LiSrCeCl6 in P-31c; r2SCAN+U; electron density of states mass 28 m_e; effective density of conduction states at 300 K 3.7e+21 per cm³; distance to the next conduction band of its spin 0.00 eV; distance to the conduction bottom of the other spin 0.84 eV; hole density of states mass 28 m_e; effective density of valence states at 300 K 3.7e+21 per cm³
Li₂PbVCl₆ in No. 146; r2SCAN+U; nearest neighbours (Li–Cl) 2.46 Å; nearest neighbours (V–Cl) 2.50 Å; nearest neighbours (Pb–Cl) 2.84 Å
NbFeCoIr in No. 47; DFT-r2SCAN; absorption of a small sphere in water (400 to 700 nm) 7.0 μm²/μm³; absorption of a small sphere in water (700 to 1350 nm) 2.4 μm²/μm³
Y3Ga2 in I4/mcm; DFT-r2SCAN; formation energy -0.65 eV/atom
ZrMn₃B₂ in No. 191; DFT-r2SCAN; reflectance (450 nm) 47 %; reflectance (550 nm) 50 %; reflectance (633 nm) 51 %; reflectance (650 nm) 52 %
Ir₂AuBe₃ in No. 123; DFT-r2SCAN; states at the Fermi level 0.17 per eV per atom
SnGe₆Se₈ in No. 148; r2SCAN+rVV10; mean electron effective mass 0.71 m_e
C₃₀H₃₈N₄O₆S₂ in No. 2; r2SCAN+rVV10 shifted to the HSE06 gap; onset of direct absorption at 1 per μm 4.28 eV; calculated onset above band gap 0.06 eV; onset of direct absorption at 10 per μm 4.63 eV; direct absorption at 589 nm 0.00 per μm; efficiency of an ideal solar cell 0.5 μm thick by direct absorption 0.0 %
Sc₂SbS in No. 62; DFT-r2SCAN; quadrupole coupling size (S) 1.77 MHz; highest NQR line (S) 0.994 MHz
Sr3Zn4Sn2 in C2/m; DFT-r2SCAN; interband ε2 (3 eV) 7.9; interband ε2 (5 eV) 4.7
BaNi₂Ga in No. 194; DFT-r2SCAN; wavelength (dip in reflectance) 570 nm; reflectance (dip in reflectance) 47 %
Ag₂Hf₃OF₁₂ in No. 166; DFT-r2SCAN; electrons per atom (filled shells, F 2p) 5.6; band centre from the valence band top (filled shells, F 2p) -4.22 eV
Na₃PaS₄ in No. 13; DFT-r2SCAN; energy above hull 0.0 meV/atom; cohesive energy 4.38 eV/atom; density 3.85 g/cm³; formation energy with spin-orbit coupling -1.708 eV/atom
CH3Cl3Te in P21/c; r2SCAN+rVV10; formation energy -0.49 eV/atom
Y₁₀Ge₃Se₇ in No. 12; DFT-r2SCAN; electrons per atom (filled shells, Y 4d) 2.0; electrons per atom (filled shells, Ge 4s) 1.3; band centre from the Fermi level (filled shells, Ge 4s) -8.65 eV; electrons per atom (filled shells, Ge 4p) 3.3; band centre from the Fermi level (filled shells, Ge 4p) -2.14 eV; electrons per atom (filled shells, Se 4p) 4.6
HfZrPd₄Al₂ in No. 187; DFT-r2SCAN; unscreened plasma energy of free electrons 4.55 eV; least unscreened plasma energy over polarisations 3.45 eV; lowest plasmon 13.89 eV; sunlight absorbed by an opaque piece 48 %; daylight through a 10 nm film 33 %; width of hyperbolic range 0.00 eV